Calculated properties

| Crystal | Symmetry | Method | Result |
|---|---|---|---|
| Bi2Cl8Te7 | P-1 | HSE06 | calculated E_gap 1.08 eV |
| Li3P7 | P212121 | r2SCAN | ΔHf -0.43 eV/atom |
| Bi2MgNi2Zr | I-42d | r2SCAN + spin-orbit coupling | SOC-induced valence-band spin splitting 36 meV; k-linear spin-splitting coefficient of the valence band 0.57 eV Å; conduction-band spin splitting Δc 12 meV |
| Cs3K2O6Tc | C2/m | r2SCAN shifted to the HSE06 gap | refractive index along the b axis at 589 nm 2.23; refractive index at 589 nm in a direction 7° from the a axis 2.24; refractive index at 589 nm for light polarized nearly perpendicular to the ab plane 2.39 |
| Al8Cr4Sm | I4/mmm | r2SCAN | electric field gradient (EFG) Vzz at chromium nuclei -3.09 ×10²¹ V/m²; quadrupole asymmetry parameter for chromium 0.37; magnitude of CQ(Cr) 11.2 MHz; highest-frequency Cr NQR line 5.73 MHz |
| Bi3Ge3Y10 | P-62m | r2SCAN | electric field gradient (EFG) Vzz at germanium nuclei 6.23 ×10²¹ V/m²; quadrupole asymmetry parameter for germanium 0.22; magnitude of CQ(Ge) 29.5 MHz; highest-frequency Ge NQR line 4.90 MHz; electric field gradient (EFG) Vzz at bismuth nuclei 21.7 ×10²¹ V/m²; quadrupole asymmetry parameter for bismuth 0.24 |
| InLa4Pt2 | Pbam | r2SCAN | N(EF) including spin-orbit coupling 0.65 per eV per atom |
| SiTc | P213 | r2SCAN | position of the reflectivity dip 400 nm; R_min at the reflectivity dip 40 % |